Calculated properties

amorphous In-Zn mixed oxide with a molar In-to-Zn ratio of 2:1, In atom (bonded to 5 O; 2.99 Å from the defect) at an O vacancy holding one H (charge +1; as H on metal; the missing O was bonded to 4 In; nearest metals In at 2.1 Å, In at 2.2 Å, In at 2.6 Å, In at 3.0 Å and In at 3.5 Å) | LAK on r2SCAN geometries (remark: such values missed their lab check, which had only other elements; a learned potential made the glass) | ¹¹⁵In nuclear quadrupole coupling constant (C_Q) -264 MHz
oxygen interstitial defect in a-In-Ga-O, In/Ga = 1/1, at a site where it rests at charge 0 as a peroxide ion, with O bonded to In at 2.17 Å, In at 2.19 Å, and O bonded to Ga at 1.96 Å, Ga at 2.20 Å, In at 2.29 Å, Fermi level at the conduction band minimum, against ½O2 | DFT-HSE06 (remark: a learned potential made the glass; not checked against measurements, and a related check on crystals missed; one site in one model) | E^f (q = 0) 1.09 eV | E^f (q = -2) -0.88 eV
fluorine-on-oxygen substitutional defect in InGaZnO4 (amorphous, 270 K/ps cooling), at an O site originally bonded to Ga at 1.83 Å, Zn at 2.02 Å, In at 2.14 Å, In at 2.21 Å | DFT-HSE06 (remark: a learned potential made the glass; not checked against measurements; one site in one model; includes a lasting rearrangement of the glass) | (+1/−1) transition level below the conduction band -0.61 eV
cubic SiC (silicon carbide) (F-43m, #216), carbon recoil atom, bonded to 4 Si, 184-atom cell at 0 K, kicked along [0.32 -0.48 1], 26° from pointing at a bonded neighbour, on a line that passes 0.8 Å from the Si atom 1.7 Å ahead, one trajectory after a recoil of 39.1 eV | r2SCAN molecular dynamics | PKA displacement magnitude Δr(t = 270.98 fs) 4.53 angstrom
zincite (zinc oxide), palladium incorporated on the zinc sublattice (PdZn), net spin 2 μB at charge 0 and 1 μB at charge -1 | DFT-r2SCAN (remark: one charge would lose its carrier to a band; this method missed its lab check) | (0/−1) acceptor level above the valence band 1.58 eV | (0/−1) acceptor level below the conduction band -0.32 eV
the gas-phase insertion TaBr5 + SiH2 → Ta(SiH2Br)Br4 | ωB97X-D3(BJ) | internuclear separation of the reacting Ta–Br bond in the first reactant 2.46 angstrom | Ta–Br Mayer bond order in the first reactant (reacting bond) 1.15 | first reactant's Hirshfeld charge on tantalum 0.48 e
homogeneous gas-phase silylation step Pt(CH3)2(CO)2 + SiH4 → Pt(SiH3)(CH3)(CO)2 + CH4 | transition-state theory with Eckart tunneling on r2SCAN-D4//ωB97X-D3(BJ) (remark: not checked against measurements) | log10 k at 100 °C (high-pressure limit, k in cm³ molecule⁻¹ s⁻¹) -25.6 | log10 k at 200 °C (high-pressure limit, k in cm³ molecule⁻¹ s⁻¹) -23.1 | log10 k at 300 °C (high-pressure limit, k in cm³ molecule⁻¹ s⁻¹) -21.4 | log10 k at 400 °C (high-pressure limit, k in cm³ molecule⁻¹ s⁻¹) -20.2
fluorinated rutile SnO2(110), with 4.7 terminal F and 4.7 bridging F per nm², after adsorbing 0.8 HF per nm², reaction HF(g) → HF(surface, split or whole), 1.29 nm² cell | rev-vdW-DF2//r2SCAN+rVV10 (remark: not checked against measurements; sensitive to the slab's thickness) | average ΔE of reaction over the coverage range from zero to the present coverage -0.34 eV
amorphous 1:1:2 indium-gallium-zinc oxide, O atom (bonded to 2 In, 1 Ga and 1 Zn; 3.70 Å from the defect) at interstitial H (charge -1; as a hydroxyl; nearest metals Zn at 2.5 Å, In at 2.6 Å, Zn at 2.6 Å, Zn at 2.9 Å and Zn at 3.0 Å) | DFT-r2SCAN (remark: not checked against measurements; a learned potential made the glass; it may ionize in a larger cell; metals trap two of the electrons, and in HSE06 such forms are almost never as stable as charge +1; includes a lasting rearrangement of the glass; without the cell's charged background, about 0.2 eV higher per unit of positive charge; with the core hole its sign may differ) | O 1s binding energy shift in the initial-state approximation, relative to the O mean in the pristine film 0.01 eV | initial-state contribution to the O 1s binding energy shift, referenced to the same atom with no defect present 0.04 eV
O/Al(110) with 8.9 O atoms nm⁻² adsorbed on the originally clean surface, 0.90 nm² cell | RPBE//r2SCAN+rVV10 (remark: a rebuilt layer, which a real surface needn't reach; r2SCAN+rVV10 missed its lab check on level shifts) | φ 4.04 eV | ΔΦ relative to the unmodified surface 0.01 eV
clean W(110), reaction Ta(NMe2)5 → Ta(NMe2)4* + NMe2* (Ta(NMe2)5 = pentakis(dimethylamido)tantalum) at a full inhibitor layer of bis(dimethylamino)dimethylsilane (bound by SiMe2(NMe2)2 → SiC4H12N* + C2H6N*; 1.3 per nm²), less one molecule per cell,, 1.48 nm² cell | optB88-vdW//r2SCAN+rVV10 (remark: not checked against measurements; its electronic state is in doubt) | activation energy Ea referenced to the adsorbed state 1.29 eV
the reaction CH3CO* + O* → CH2CO* + OH* on Ir(211) | harmonic transition-state theory on optB88-vdW//rev-vdW-DF2 (remark: the same calculation in rev-vdW-DF2 missed its lab check on barriers; the barrier may be too low, as DFT didn't follow the whole path) | log₁₀(k1/s⁻¹), forward step, per site with θ = 1 for each adsorbed reactant, T = 200 °C -4.5 | log₁₀(k1/s⁻¹), forward step, per site with θ = 1 for each adsorbed reactant, T = 300 °C -1.7 | log₁₀(k1/s⁻¹), forward step, per site with θ = 1 for each adsorbed reactant, T = 400 °C 0.2 | 300 °C reverse rate constant per site at unit coverages, log10(k/s⁻¹) 1.1